monoclinic Ge₃Si₇ (Cm)
functional: PET-MAD-S 1.6 (machine-learned potential)
heat of formation: 0.00 eV/atom

trigonal Mg₃HgSTe₃(112̄0) slab (P3m1), film thickness 8.9 Å
functional: HSE06@PBE
calculated smallest direct gap: 2.435 eV

rhombohedral GeSe (R3m)
functional: HSE06
calculated E_gap: 0.91 eV
observed: GeSe (orthorhombic, Pnma): band gap = 1.16 eV

rhombohedral ZnCdSc₄O₈ (R3m)
functional: PBE
remark: doubtful: it includes the strain energy of another functional's geometry
alloy formation enthalpy from the R3m parent compounds CdSc₂O₄ and ZnSc₂O₄: 34.18 meV/atom

Ge2Sn (P-3m1), (11-20) surface, 8.6 Å film, hydrogen-capped
functional: LDA
calculated smallest direct gap: 0.511 eV

diamond cubic Sn(111) slab, H-capped slab of thickness 7.5 Å
functional: revPBE+D3(BJ)
E_vac − E_CBM: 4.24 eV

CdHgSe2 (P-4m2), Al substituting for Hg, under +0.5% of biaxial strain in the (001) plane, 12.5% Al
functional: LAK
calculated largest spacing between adjacent energy levels near the Fermi level: 0.420 eV
calculated energy gap between occupied and unoccupied states: 0.000 eV

trigonal GeSi₂C₂Sn(112̄0) slab (P3m1), film thickness 7.1 Å
functional: PBE+D3(BJ)
E_vac − E_VBM: 4.33 eV

orthorhombic Ta₂Se₅ (Pmmn), free-standing 2D crystal, 2-layer slab
functional: HSE06@PBE
E_vac − E_VBM: 6.50 eV

trigonal MgZnSSe(112̄0) slab (P3m1), film thickness 6.1 Å
functional: HSEsol
E_vac − E_CBM: 3.11 eV

HfTaN2 (P-6m2), neutral Hf vacancy, 36-atom cell
functional: PBE
mean outward NN displacement Δr around the defect: 0.064 Å
max. displacement of host atoms: 0.082 Å

Cd2SeSO8 (Pm)
functional: PBE
CBM effective mass: 0.40 m_e

orthorhombic GeSi₃O₈ (Cmmm), Ag_Si defect (site 1 of 2), site fraction 1/12
functional: PBEsol
lattice parameter along the a axis: 6.038 Å
lattice constant b: 6.116 Å
c-axis length: 5.517 Å
mean dopant–neighbour distance over the 6 closest atoms: 1.987 Å
volumetric strain based on volume per atom: 3.036 %

trigonal W₄SeTe₇ (P3m1), Sb_W defect (site 2 of 4), site fraction 1/12
functional: SevenNet-0 (machine-learned potential)
remark: doubtful: it includes the strain energy of another functional's geometry
ΔE_sub: 1.11 eV

orthorhombic In₃AlP₃Sb (Pmm2)
functional: r2SCAN
lattice parameter along the a axis: 4.205 Å
lattice constant b: 4.205 Å
c-axis length: 11.91 Å
calculated density: 4.620 g/cm3
mean nearest-neighbour (NN) spacing: 2.540 Å
average bond length from In to its 4 closest atoms: 2.633 Å

monoclinic LiPSe₂ (Cc), neutral Li_P defect, biaxial ε_∥ = +2.4%, (100) plane in the ordered lattice's basis, cell size 32 atoms
functional: PBE
mean outward NN displacement Δr around the defect: 0.156 Å
max. displacement of host atoms: 0.795 Å